Within r2SCAN+rVV10, Pb4GdTe5 in C2/m (remark: the magnetic order is undecided) is found to have a maximum on-site magnetic moment of 6.94 Bohr magnetons, a net magnetization of 0.23 T, a magnitude of the spin polarisation of the Fermi-level density of states of 25 % and a lowest energy among non-FM spin configurations, referenced to FM of 1 meV per magnetic atom.
Within PBE+U, VO (vanadium(II) oxide) in Immm is found to have a maximum on-site magnetic moment of 2.19 Bohr magnetons, a net magnetization of 0.00 T and a lowest energy among non-FM spin configurations, referenced to FM of -280 meV per magnetic atom.
Within r2SCAN+U, CuMnO(PO4) in C2/c is found to have a maximum on-site magnetic moment of 3.40 Bohr magnetons, a net magnetization of 0.40 T and a lowest energy among non-FM spin configurations, referenced to FM of -17 meV per magnetic atom.
Within r²SCAN, Mg3CoO4 in Pm-3m is found to have a maximum on-site magnetic moment of 2.46 Bohr magnetons and a net magnetization of 0.00 T.
NaCo3CrS5 in Cm was studied in r²SCAN, where its maximum on-site magnetic moment equals 2.78 Bohr magnetons, its net magnetization equals 0.00 T and its lowest energy among non-FM spin configurations, referenced to FM equals -117 meV per magnetic atom.
NbVF6 in R-3 was studied in r2SCAN+rVV10, where its maximum on-site magnetic moment equals 2.10 Bohr magnetons, its net magnetization equals 0.44 T and its lowest energy among non-FM spin configurations, referenced to FM equals 7 meV per magnetic atom.
Within r²SCAN, L21 Co2MnSi is found to have a maximum on-site magnetic moment of 3.08 Bohr magnetons, a net magnetization of 1.34 T, a magnitude of the spin polarisation of the Fermi-level density of states of 100 % and a lowest energy among non-FM spin configurations, referenced to FM of 182 meV per magnetic atom. Experimentally, Co2MnSi (Fm-3m) has an ordered moment of 3.6 μB (L21, for Mn) and a saturation magnetisation of 1.27 T (full Heusler).
Within r²SCAN, SrAcVTcO6 in C2/m is found to have a maximum on-site magnetic moment of 1.54 Bohr magnetons, a net magnetization of 0.00 T and a lowest energy among non-FM spin configurations, referenced to FM of -162 meV per magnetic atom.
Within r²SCAN, ThMnGe2 in Cmcm is found to have a maximum on-site magnetic moment of 3.60 Bohr magnetons, a net magnetization of 0.00 T, a magnitude of the spin polarisation of the Fermi-level density of states of 0.0 % and a lowest energy among non-FM spin configurations, referenced to FM of -102 meV per magnetic atom.
Within r2SCAN+U, FeAs2O6 in P-31m is found to have a maximum on-site magnetic moment of 3.55 Bohr magnetons, a net magnetization of 0.00 T and a lowest energy among non-FM spin configurations, referenced to FM of -4 meV per magnetic atom.
Within r²SCAN, Li2EuGeS4 in I-42m is found to have a maximum on-site magnetic moment of 6.87 Bohr magnetons, a net magnetization of 0.00 T and a lowest energy among non-FM spin configurations, referenced to FM of 0.0 meV per magnetic atom.
Within r²SCAN, Cs2RuH6Te in Cm is found to have a maximum on-site magnetic moment of 0.47 Bohr magnetons, a net magnetization of 0.00 T and a lowest energy among non-FM spin configurations, referenced to FM of -28 meV per magnetic atom.
LiMn3O4 in P-4m2 was studied in r²SCAN, where its maximum on-site magnetic moment equals 3.88 Bohr magnetons, its net magnetization equals 0.00 T, its magnitude of the spin polarisation of the Fermi-level density of states equals 0.0 % and its lowest energy among non-FM spin configurations, referenced to FM equals -76.1 meV per magnetic atom.
Within r²SCAN, TlMg(CO3)2 in R-3 is found to have a maximum on-site magnetic moment of 0.23 Bohr magnetons, a net magnetization of 0.00 T and a lowest energy among non-FM spin configurations, referenced to FM of -16 meV per magnetic atom.
MnNbBr4Cl2 in C2 was studied in r2SCAN+U+rVV10 (remark: the magnetic order is undecided), where its maximum on-site magnetic moment equals 4.50 Bohr magnetons, its net magnetization equals 0.21 T and its lowest energy among non-FM spin configurations, referenced to FM equals -2 meV per magnetic atom.
Within GGA-PBE, RbGd2F7 in C2/m is found to have a maximum on-site magnetic moment of 6.84 Bohr magnetons, a net magnetization of 1.04 T and a lowest energy among non-FM spin configurations, referenced to FM of 0.0 meV per magnetic atom.
KMnO2 in Pmn21 was studied in PBE0, where its maximum on-site magnetic moment equals 3.28 Bohr magnetons, its net magnetization equals 0.00 T and its lowest energy among non-FM spin configurations, referenced to FM equals -53 meV per magnetic atom.
Within r²SCAN, U2Cu3Al in P63/mmc is found to have a maximum on-site magnetic moment of 1.95 Bohr magnetons, a net magnetization of 0.00 T, a magnitude of the spin polarisation of the Fermi-level density of states of 0.0 % and a lowest energy among non-FM spin configurations, referenced to FM of -12 meV per magnetic atom.
Within r2SCAN+rVV10, MnBr2 (manganese dibromide) in P-3m1 is found to have a maximum on-site magnetic moment of 4.49 Bohr magnetons, a net magnetization of 0.00 T and a lowest energy among non-FM spin configurations, referenced to FM of -4.5 meV per magnetic atom. When it is measured, the ordered moment is 5 μB (CdI2 type, for Mn).
Li10Mn8Ni9Ge9 in I-4m2 was studied in r²SCAN, where its maximum on-site magnetic moment equals 3.70 Bohr magnetons, its net magnetization equals 0.81 T, its magnitude of the spin polarisation of the Fermi-level density of states equals 23 % and its lowest energy among non-FM spin configurations, referenced to FM equals 133 meV per magnetic atom.
Within r²SCAN, UIrIn in P-62m is found to have a maximum on-site magnetic moment of 2.14 Bohr magnetons, a net magnetization of 0.00 T, a magnitude of the spin polarisation of the Fermi-level density of states of 0.0 % and a lowest energy among non-FM spin configurations, referenced to FM of -48 meV per magnetic atom.
Within r²SCAN, LaCuH in P4/mmm is found to have a maximum on-site magnetic moment of 0.06 Bohr magnetons, a net magnetization of 0.06 T, a magnitude of the spin polarisation of the Fermi-level density of states of 27 % and a lowest energy among non-FM spin configurations, referenced to FM of 5.7 meV per magnetic atom.
Na3Mn2OsO6 in C2/m was studied in r2SCAN+U (remark: the magnetic order is undecided), where its maximum on-site magnetic moment equals 4.19 Bohr magnetons, its net magnetization equals 0.00 T and its lowest energy among non-FM spin configurations, referenced to FM equals -61 meV per magnetic atom.
YMn4Pt2Ge2 in I4/mmm was studied in r2SCAN+rVV10, where its maximum on-site magnetic moment equals 3.80 Bohr magnetons, its net magnetization equals 0.00 T, its magnitude of the spin polarisation of the Fermi-level density of states equals 0.0 % and its lowest energy among non-FM spin configurations, referenced to FM equals -97 meV per magnetic atom.